compound; case; method; result
gaseous Cu(acac)⁺; doublet, cation of: (acetylacetonato)copper; ωB97X-D3(BJ); "Cu partial atomic charge (Hirshfeld) 0.86 e; Hirshfeld charge on the acac ligand 0.14 e; Hirshfeld spin population on the Cu atom 0.54; Hirshfeld spin population on the acetylacetonato ligand 0.46"
gaseous Cu(CO)3⁺; singlet, cation of: tricarbonylcopper; ωB97X-D3(BJ); "Cu partial atomic charge (Hirshfeld) 0.52 e; sum of the C and O Hirshfeld charges in each carbonyl ligand 0.16 e"
gaseous CuBr2⁻; singlet, anion of: copper dibromide; ωB97X-D3(BJ); "Cu partial atomic charge (Hirshfeld) 0.10 e; Hirshfeld atomic charge of each Br -0.55 e"
gaseous CuFCl; name: chlorofluorocopper; ωB97X-D3(BJ); "Cu partial atomic charge (Hirshfeld) 0.78 e; F partial atomic charge (Hirshfeld) -0.41 e; Cl partial atomic charge (Hirshfeld) -0.37 e; Hirshfeld spin population on the Cu atom 0.88; Hirshfeld spin population on the F atom 0.08; Hirshfeld spin population on the Cl atom 0.04"
gaseous CuCl(py)⁺; doublet, cation of: chloro(pyridine)copper; ωB97X-D3(BJ); "Cu partial atomic charge (Hirshfeld) 0.66 e; Cl partial atomic charge (Hirshfeld) -0.08 e; Hirshfeld charge on the pyridine ligand 0.42 e; Hirshfeld spin population on the Cu atom 0.52; Hirshfeld spin population on the Cl atom 0.43; Hirshfeld spin population on the pyridine ligand 0.04"
gaseous Cu(acac)(CNMe); name: (acetylacetonato)(methyl isocyanide)copper; ωB97X-D3(BJ); "Cu partial atomic charge (Hirshfeld) 0.36 e; Hirshfeld charge on the acac ligand -0.47 e; Hirshfeld charge on the methyl isocyanide ligand 0.11 e"
gaseous CuO2⁺; quintet, rearranged, cation of: copper dioxide; ωB97X-D3(BJ); "Cu partial atomic charge (Hirshfeld) 0.86 e; minimum Hirshfeld charge on a single O atom -0.03 e; Hirshfeld charge of the most positive oxygen atom 0.17 e; Hirshfeld spin population on the Cu atom 1.96; minimum stockholder (Hirshfeld) spin population at an individual O atom 0.92; maximum Hirshfeld atomic spin population for O 1.13"
gaseous CuCl(NMe3)⁺; doublet, cation of: chloro(trimethylamine)copper; ωB97X-D3(BJ); "Cu partial atomic charge (Hirshfeld) 0.66 e; Cl partial atomic charge (Hirshfeld) -0.13 e; Hirshfeld charge on the trimethylamine ligand 0.47 e; Hirshfeld spin population on the Cu atom 0.54; Hirshfeld spin population on the Cl atom 0.35; Hirshfeld spin population on the trimethylamine ligand 0.11"
gaseous Cu(CO)2⁺; singlet, cation of: dicarbonylcopper; ωB97X-D3(BJ); "Cu partial atomic charge (Hirshfeld) 0.58 e; sum of the C and O Hirshfeld charges in each carbonyl ligand 0.21 e"
gaseous CuHCl; name: chlorohydridocopper; ωB97X-D3(BJ); "Cu partial atomic charge (Hirshfeld) 0.60 e; H partial atomic charge (Hirshfeld) -0.16 e; Cl partial atomic charge (Hirshfeld) -0.44 e; Hirshfeld spin population on the Cu atom 0.83; Hirshfeld spin population on the H atom 0.16; Hirshfeld spin population on the Cl atom 0.01"
gaseous Cu(dmap); name: (1-dimethylamino-2-propoxo)copper; ωB97X-D3(BJ); "Cu partial atomic charge (Hirshfeld) 0.34 e; Hirshfeld charge on the 1-dimethylamino-2-propoxo ligand -0.34 e"
gaseous Cu(OH)⁺; doublet, cation of: hydroxocopper; ωB97X-D3(BJ); "Cu partial atomic charge (Hirshfeld) 0.87 e; Hirshfeld charge on the OH ligand 0.13 e; Hirshfeld spin population on the Cu atom 0.22; Hirshfeld ρs(OH ligand) 0.78"
gaseous Cu(NEt2)⁻; doublet, anion of: (diethylamido)copper; ωB97X-D3(BJ); "Cu partial atomic charge (Hirshfeld) -0.32 e; net charge on the diethylamido moiety from Hirshfeld population analysis -0.68 e; Hirshfeld spin population on the Cu atom 0.88; sum of Hirshfeld atomic spin populations over the diethylamido ligand 0.12"
gaseous CuH(hfac)⁻; singlet, anion of: (hexafluoroacetylacetonato)hydridocopper; ωB97X-D3(BJ); "Cu partial atomic charge (Hirshfeld) 0.05 e; Hirshfeld charge q of the H atom bonded only to the central Cu -0.31 e; Hirshfeld charge on the hexafluoroacetylacetonato ligand -0.74 e"
gaseous CuCl(OH)⁻; singlet, anion of: chloro(hydroxo)copper; ωB97X-D3(BJ); "Cu partial atomic charge (Hirshfeld) 0.10 e; Cl partial atomic charge (Hirshfeld) -0.57 e; Hirshfeld charge on the OH ligand -0.53 e"
gaseous CuMe2; name: dimethylcopper; ωB97X-D3(BJ); "Cu partial atomic charge (Hirshfeld) 0.44 e; Hirshfeld fragment charge per coordinated methyl group -0.22 e; Hirshfeld spin population on the Cu atom 0.44; Hirshfeld Nα − Nβ for each methyl ligand 0.28"